We ran binary-encounter-Bethe (BEB) theory on Hartree-Fock orbitals with an ωB97M-V threshold on gaseous NiF3 (name: nickel trifluoride) (remark: not checked against measurements; its ionization threshold is unsure; Hartree-Fock's electronic state may differ from DFT's) and found that its ⟨σ_ion v⟩ for Maxwellian electrons at kT_e = 2 eV is 7.2e-18 m³/s, its ⟨σ_ion v⟩ for Maxwellian electrons at kT_e = 3 eV is 1.4e-16 m³/s, its ⟨σ_ion v⟩ for Maxwellian electrons at kT_e = 5 eV is 2e-15 m³/s and its ⟨σ_ion v⟩ for Maxwellian electrons at kT_e = 10 eV is 1.9e-14 m³/s.